Computed values

Task: estimate the rev-vdW-DF2//r²SCAN+rVV10 result for Ta(NtBu)(NEt2)3 adsorbed on hydroxylated rutile SnO2(110), with 4.7 terminal OH and 4.7 bridging OH per nm² (coverage 0.58 per nm², reacted: TaC16H40N4 (with H from the surface, on O)) (remark: not checked against measurements; depends on the slab's thickness; other products may be lower).
Answer: energy change on reactive adsorption of the gas-phase molecule (negative if exothermic) -1.62 eV

Q: What does ωB97M-V//r²SCAN+rVV10 give for HBr on bare tetragonal rutile GeO2(110) (coverage 0.93 per nm², reacted: split into Br (on Ge) and H (on O), 1 Br-H bond opened) (remark: not checked against measurements; depends on the slab's thickness)?
A: The energy change on reactive adsorption of the gas-phase molecule (negative if exothermic) is -1.92 eV.

Q: What does rev-vdW-DF2//r²SCAN+rVV10 give for WCl5 on bare beta-Ga2O3(010) (coverage 0.73 per nm², reacted: split into WCl4 (on Ga and O) and Cl (on Ga), 1 W-Cl bond opened) (remark: not checked against measurements; the surface is metastable, as it has a lower form; other products may be lower)?
A: The energy change on reactive adsorption of the gas-phase molecule (negative if exothermic) is -4.42 eV.

Q: What does RPBE-D3//r²SCAN+rVV10 give for EtOH adsorbed on bare anatase TiO2(001) (coverage 0.78 per nm², reacted: split into C2H5O (on Ti) and H (on O), 1 O-H bond opened) (remark: the real surface's reconstruction is left out; the surface is metastable, as it has a lower form; other products may be lower)?
A: The energy change on reactive adsorption of the gas-phase molecule (negative if exothermic) is -2.06 eV.

Task: estimate the rev-vdW-DF2//r²SCAN+rVV10 result for SiH3(NMe2) adsorbed on hydroxylated monoclinic ZrO2(001), with 7.5 bridging OH per nm² (coverage 0.93 per nm², reacted: SiC2H10N (with H from the surface, on O and Zr)) (remark: not checked against measurements; other products may be lower).
Answer: energy change on reactive adsorption of the gas-phase molecule (negative if exothermic) -1.07 eV

Task: estimate the rev-vdW-DF2//r²SCAN+rVV10 result for β-Si3N4(0001) with 6.0 Si-H and 6.0 NH per nm² and adsorbed HBr (coverage 0.67 per nm², reacted: split into Br (unbound) and H (on N), 1 Br-H bond opened) (remark: not checked against measurements; other products may be lower).
Answer: energy change on reactive adsorption of the gas-phase molecule (negative if exothermic) -0.63 eV

Q: What does r²SCAN+rVV10 give for N2O on Ge(100)-(2×1) where every dimer carries one OH on one atom and one H on the other, the OH always on the same side of the row (coverage 0.78 per nm², reacted: split into N2 (unbound) and O (on Ge), 1 N-O bond opened) (remark: not checked against measurements; other products may be lower)?
A: The energy change on reactive adsorption of the gas-phase molecule (negative if exothermic) is -3.29 eV.

Q: What does HSE06-D3//r²SCAN+rVV10 give for acetylacetone (enol) adsorbed on fluorinated bixbyite Y2O3(111), with 9.3 F per nm² (coverage 0.52 per nm², reacted: split into C5H7O2 (on Y) and H (on O), 1 O-H bond opened) (remark: not checked against measurements; one of several forms of this termination; other products may be lower)?
A: The energy change on reactive adsorption of the gas-phase molecule (negative if exothermic) is -1.63 eV.

Q: What does rev-vdW-DF2//r²SCAN+rVV10 give for SF4 adsorbed on bare monoclinic HfO2(-111) (coverage 0.76 per nm², reacted: split into SF3 (on Hf and O) and F (on Hf), 1 S-F bond opened) (remark: not checked against measurements; other products may be lower)?
A: The energy change on reactive adsorption of the gas-phase molecule (negative if exothermic) is -2.61 eV.

Q: What does rev-vdW-DF2//r²SCAN+rVV10 give for NF3 adsorbate on a clean Cu2O(111) substrate (coverage 0.81 per nm², reacted: split into NO (with O from the surface, unbound) and 3 × F (on Cu), 3 F-N bonds opened) (remark: not checked against measurements; other products may be lower)?
A: The energy change on reactive adsorption of the gas-phase molecule (negative if exothermic) is -3.27 eV.

Q: What does r²SCAN+rVV10 give for acetylacetone (enol) adsorbed on α-cristobalite SiO2(101) with 4.9 Si-H per nm² (coverage 0.61 per nm², reacted: C5H9O2 (with H from the surface, on Si)) (remark: not checked against measurements; other products may be lower)?
A: The energy change on reactive adsorption of the gas-phase molecule (negative if exothermic) is -1.49 eV.

Q: What does RPBE-D3//r²SCAN+rVV10 give for O2 adsorbate on a clean GaP(110) substrate (coverage 0.80 per nm², reacted: split into 2 × O (on Ga and P), 1 O-O bond opened) (remark: the same calculation in r2SCAN+rVV10 missed its lab check; other products may be lower)?
A: The energy change on reactive adsorption of the gas-phase molecule (negative if exothermic) is -4.03 eV.

Q: What does RPBE-D3//r²SCAN+rVV10 give for HBr on bare silicon(111), (2×2) with adatoms and rest atoms (coverage 0.65 per nm², reacted: split into Br (on Si) and H (on Si), 1 Br-H bond opened) (remark: the same calculation in r2SCAN+rVV10 missed its lab check; other products may be lower)?
A: The energy change on reactive adsorption of the gas-phase molecule (negative if exothermic) is -2.41 eV.

Task: estimate the ωB97M-V//r²SCAN+rVV10 result for acetic acid adsorbed on AlN(0001), with OH on three in four of the top Al atoms and H2O on the rest (coverage 1.00 per nm², reacted: split into C2H3O2 (on Al) and H (on O), 1 O-H bond opened) (remark: not checked against measurements; the slab has an unscreened polarization field; the surface is metastable, as it has a lower form; other products may be lower).
Answer: energy change on reactive adsorption of the gas-phase molecule (negative if exothermic) -0.88 eV

Q: What does HSE06-D3//r²SCAN+rVV10 give for H2 adsorbate on a clean GaN(10-10) substrate (coverage 1.01 per nm², reacted: split into H (on N) and H (on Ga), 1 H-H bond opened) (remark: not checked against measurements; other products may be lower)?
A: The energy change on reactive adsorption of the gas-phase molecule (negative if exothermic) is -1.52 eV.

Q: What does rev-vdW-DF2 give for SiH3(NiPr2) on the bare palladium (111) surface (coverage 0.95 per nm², reacted: split into SiC6H14N (on Pd) and 3 × H (on Pd), 3 Si-H bonds opened) (remark: the same calculation in r2SCAN+rVV10 missed its lab check; other products may be lower)?
A: The energy change on reactive adsorption of the gas-phase molecule (negative if exothermic) is -4.26 eV.

Q: What does rev-vdW-DF2//r²SCAN+rVV10 give for SiMe3(NMe2) adsorbed on amorphous Ta2O5 with 4.7 OH per nm² (coverage 0.79 per nm², reacted: SiC5H16N (with H from the surface, unbound)) (remark: not checked against measurements; one small patch, and a learned potential made the glass; the surface is metastable, as it has a lower form; other products may be lower)?
A: The energy change on reactive adsorption of the gas-phase molecule (negative if exothermic) is -1.34 eV.

Task: estimate the rev-vdW-DF2 result for SiHCl3 on the bare aluminum (111) surface (coverage 0.91 per nm², reacted: split into SiHCl2 (on Al) and Cl (on Al), 1 Si-Cl bond opened) (remark: the same calculation in r2SCAN+rVV10 missed its lab check; other products may be lower).
Answer: energy change on reactive adsorption of the gas-phase molecule (negative if exothermic) -1.09 eV